DFT results

According to r2SCAN+rVV10, the reaction Ge-Ge + H2O → Ge-OH + H-Ge of one molecule with one Ge-Ge bond in GeSe in non-crystalline form (reactant complex, at a typical 2.5 Å Ge–Ge bond, attacked Ge bonded to 2 Se and 2 Ge, leaving Ge to 2 Se and 2 Ge at 92°, 99° and 144° to the bond) (remark: a learned potential made the glass) has a distance from the attacked Ge to the leaving Ge of 2.50 Å, a distance from the attacked Ge to the molecule's O of 4.61 Å, a distance from the molecule's O to the transferred H of 0.98 Å and a distance from the leaving Ge to the transferred H of 4.14 Å.